- monoclinic AgInSeS (Cc): r²SCAN+rVV10 shear modulus μ 13.0 GPa, Young's modulus E 36.1 GPa, negative ratio of transverse to axial strain 0.38, D_calc 5.38 g cm⁻³, hydrostatic bulk modulus 51.6 GPa, universal elastic anisotropy index 1.3
- monoclinic Sr2Mg2Ag (C2/c): DFT-r2SCAN shear modulus μ 11.2 GPa, Young's modulus E 29.4 GPa, negative ratio of transverse to axial strain 0.31, D_calc 3.45 g cm⁻³, hydrostatic bulk modulus 26.1 GPa, universal elastic anisotropy index 0.95
- Sr2CaPd7B2 (R-3m): DFT-r2SCAN shear modulus μ 44.4 GPa, Young's modulus E 116 GPa, negative ratio of transverse to axial strain 0.31, D_calc 7.87 g cm⁻³, hydrostatic bulk modulus 102 GPa, universal elastic anisotropy index 0.55
- trigonal MgPdF6 (P-31c): DFT-r2SCAN shear modulus μ 33.9 GPa, Young's modulus E 82.7 GPa, negative ratio of transverse to axial strain 0.22, D_calc 4.33 g cm⁻³, hydrostatic bulk modulus 48.1 GPa, universal elastic anisotropy index 0.63; vs experimental value: MgPdF6 (LiSbF6 type, R-3): density 4.21 g/cm³ (X-ray)
- hcp hafnium: DFT-r2SCAN shear modulus μ 62.0 GPa, Young's modulus E 157 GPa, negative ratio of transverse to axial strain 0.26, D_calc 13.3 g cm⁻³, hydrostatic bulk modulus 111 GPa, universal elastic anisotropy index 0.02; vs experimental value: shear modulus 55.8 GPa (polycrystal average from elastic constants), Young's modulus 138 GPa (hcp, 294 K), Poisson's ratio 0.289 (hcp), density 13.31 g/cm³ (α, hexagonal, 293 K), bulk modulus 109 GPa (hcp, polycrystal, 298 K)
- monoclinic Y4As2TeSe (P2/m): r²SCAN+rVV10 shear modulus μ 49.8 GPa, Young's modulus E 123 GPa, negative ratio of transverse to axial strain 0.24, D_calc 5.81 g cm⁻³, hydrostatic bulk modulus 78.3 GPa, universal elastic anisotropy index 0.97
- cubic Co4SnS8 (F-43m): DFT-r2SCAN shear modulus μ 40.2 GPa, Young's modulus E 104 GPa, negative ratio of transverse to axial strain 0.29, D_calc 4.39 g cm⁻³, hydrostatic bulk modulus 81.8 GPa, universal elastic anisotropy index 0.64
- MnIr3 (I4/mmm): DFT-r2SCAN shear modulus μ 168 GPa, Young's modulus E 422 GPa, negative ratio of transverse to axial strain 0.25, D_calc 18.8 g cm⁻³, hydrostatic bulk modulus 286 GPa, universal elastic anisotropy index 0.35
- La12MgAl3 (P4/mmm): DFT-r2SCAN shear modulus μ 20.0 GPa, Young's modulus E 50.6 GPa, negative ratio of transverse to axial strain 0.26, D_calc 5.80 g cm⁻³, hydrostatic bulk modulus 35.7 GPa, universal elastic anisotropy index 0.23
- orthorhombic SrCdGe (Pnma): DFT-r2SCAN shear modulus μ 30.3 GPa, Young's modulus E 75.4 GPa, negative ratio of transverse to axial strain 0.24, D_calc 5.89 g cm⁻³, hydrostatic bulk modulus 48.5 GPa, universal elastic anisotropy index 0.65
- triclinic Zr7O11N2 (P1): DFT-r2SCAN shear modulus μ 94.7 GPa, Young's modulus E 246 GPa, negative ratio of transverse to axial strain 0.30, D_calc 5.96 g cm⁻³, hydrostatic bulk modulus 205 GPa, universal elastic anisotropy index 0.82
- tetragonal NiIr2Zn4 (I4/mmm): DFT-r2SCAN shear modulus μ 77.4 GPa, Young's modulus E 202 GPa, negative ratio of transverse to axial strain 0.31, D_calc 11.7 g cm⁻³, hydrostatic bulk modulus 172 GPa, universal elastic anisotropy index 1.2
- tetragonal Sc5NiRh4 (P4/mmm): DFT-r2SCAN shear modulus μ 54.2 GPa, Young's modulus E 144 GPa, negative ratio of transverse to axial strain 0.33, D_calc 7.06 g cm⁻³, hydrostatic bulk modulus 142 GPa, universal elastic anisotropy index 0.23
- Cu3Zn2 (Fdd2): DFT-r2SCAN shear modulus μ 49.6 GPa, Young's modulus E 133 GPa, negative ratio of transverse to axial strain 0.34, D_calc 8.68 g cm⁻³, hydrostatic bulk modulus 139 GPa, universal elastic anisotropy index 1.3
- monoclinic La2PdScO6 (C2/m): DFT-r2SCAN shear modulus μ 58.9 GPa, Young's modulus E 157 GPa, negative ratio of transverse to axial strain 0.33, D_calc 6.57 g cm⁻³, hydrostatic bulk modulus 148 GPa, universal elastic anisotropy index 0.60
- monoclinic InF2 (C2/c): DFT-r2SCAN shear modulus μ 18.9 GPa, Young's modulus E 46.2 GPa, negative ratio of transverse to axial strain 0.22, D_calc 5.13 g cm⁻³, hydrostatic bulk modulus 26.9 GPa, universal elastic anisotropy index 1.0; vs experimental value: InF2 (phase not stated): density 6.01 g/cm³